Calculated properties

Calculations on FeCu2Au [R-3m] with PBEsol+DMFT yield a largest long-lived d-shell local moment in the paramagnetic state of 2.379 μB and a max. instantaneous d moment of 2.651 μB.
With PBEsol+DMFT, we obtain for PdMnSeS3 [Cm] (+1.6% strain applied along the [010] axis) a largest long-lived d-shell local moment in the paramagnetic state of 3.228 μB and a max. instantaneous d moment of 3.461 μB.
Calculations on PtCo4Nb [F-43m] with PBEsol+DMFT yield a largest long-lived d-shell local moment in the paramagnetic state of 0.569 μB, a max. instantaneous d moment of 1.741 μB and a mass enhancement factor of 1.782.
With PBEsol+DMFT, we obtain for Cr3TiC2N2 [C2/m] a largest long-lived d-shell local moment in the paramagnetic state of 0.314 μB, a max. instantaneous d moment of 1.917 μB and a mass enhancement factor of 1.398.
With PBEsol+DMFT, we obtain for Fe5Si [P-3m1] a largest long-lived d-shell local moment in the paramagnetic state of 2.308 μB and a max. instantaneous d moment of 2.598 μB.
Calculations on Ta3Hf2Cr3C8 [P2/m] (+3% strain applied along the [001] axis) with PBEsol+DMFT yield a largest long-lived d-shell local moment in the paramagnetic state of 1.280 μB, a max. instantaneous d moment of 2.242 μB and a mass enhancement factor of 2.350.
With PBEsol+DMFT, we obtain for La3Fe2O3P2 [I4/mmm] (+1.5% shear strain between [100] and [001]) a largest long-lived d-shell local moment in the paramagnetic state of 0.223 μB, a max. instantaneous d moment of 1.570 μB and a mass enhancement factor of 1.265.
With PBEsol+DMFT, we obtain for Zr6CuSn [Pm-3] (-1% uniaxial strain along [111]) a largest long-lived d-shell local moment in the paramagnetic state of 0.000 μB, a max. instantaneous d moment of 0.444 μB and a mass enhancement factor of 1.000.
Calculations on Cu3SrO4 [P4/mmm] with PBEsol+DMFT yield a largest long-lived d-shell local moment in the paramagnetic state of 0.815 μB and a max. instantaneous d moment of 0.929 μB.
With PBEsol+DMFT, we obtain for Ti4PdCu [I422] a largest long-lived d-shell local moment in the paramagnetic state of 0.279 μB, a max. instantaneous d moment of 1.697 μB and a mass enhancement factor of 1.260.
With PBEsol+DMFT, we obtain for GaTiO3 [R3c] a largest long-lived d-shell local moment in the paramagnetic state of 0.958 μB and a max. instantaneous d moment of 1.313 μB.
With PBEsol+DMFT, we obtain for CrB3 [R-3m] (constrained to the WB3 lattice) a largest long-lived d-shell local moment in the paramagnetic state of 0.356 μB and a max. instantaneous d moment of 1.999 μB.
With PBEsol+DMFT, we obtain for MnPdCoFe3 [P3m1] a largest long-lived d-shell local moment in the paramagnetic state of 3.267 μB and a max. instantaneous d moment of 3.497 μB.
Calculations on B2 cobalt monosilicide (-0.5% strain applied along the [111] axis) with PBEsol+DMFT yield a largest long-lived d-shell local moment in the paramagnetic state of 0.259 μB, a max. instantaneous d moment of 1.310 μB and a mass enhancement factor of 1.442.
Calculations on InAgCoSb [P2/m] with PBEsol+DMFT yield a largest long-lived d-shell local moment in the paramagnetic state of 0.302 μB, a max. instantaneous d moment of 1.444 μB and a mass enhancement factor of 1.439.
Calculations on Pd7Fe [Fm-3m] ((110)-plane biaxial strain: +0.75%) with PBEsol+DMFT yield a largest long-lived d-shell local moment in the paramagnetic state of 3.143 μB and a max. instantaneous d moment of 3.233 μB.
Calculations on WV2SnS8 [P2/m] with PBEsol+DMFT yield a largest long-lived d-shell local moment in the paramagnetic state of 1.448 μB, a max. instantaneous d moment of 2.214 μB and a mass enhancement factor of 2.135.
Calculations on Fe2WCSn [P4/mmm] (+1% biaxial strain in the (001) plane) with PBEsol+DMFT yield a largest long-lived d-shell local moment in the paramagnetic state of 1.440 μB, a max. instantaneous d moment of 2.104 μB and a mass enhancement factor of 3.953.
Calculations on Pt3Fe [Cmcm] with PBEsol+DMFT (remark: not the ground state) yield a largest long-lived d-shell local moment in the paramagnetic state of 2.827 μB and a max. instantaneous d moment of 2.985 μB.
With PBEsol+DMFT, we obtain for HfRh [P4/mmm] a largest long-lived d-shell local moment in the paramagnetic state of 0.099 μB, a max. instantaneous d moment of 1.233 μB and a mass enhancement factor of 1.075.
With PBEsol+DMFT, we obtain for Ni8Pt2Co [C2/m] a largest long-lived d-shell local moment in the paramagnetic state of 1.466 μB, a max. instantaneous d moment of 1.826 μB and a mass enhancement factor of 2.569.
With PBEsol+DMFT, we obtain for Rh2MnZr [P4/mmm] a largest long-lived d-shell local moment in the paramagnetic state of 3.774 μB and a max. instantaneous d moment of 3.899 μB.
With PBEsol+DMFT, we obtain for Cu3Ni12Co [P4/mmm] a largest long-lived d-shell local moment in the paramagnetic state of 1.295 μB, a max. instantaneous d moment of 1.738 μB and a mass enhancement factor of 2.468.
With PBEsol+DMFT, we obtain for Ni4PtCo4 [I4/mmm] (+1.2% strain applied along the [100] axis) a largest long-lived d-shell local moment in the paramagnetic state of 1.107 μB, a max. instantaneous d moment of 1.714 μB and a mass enhancement factor of 2.571.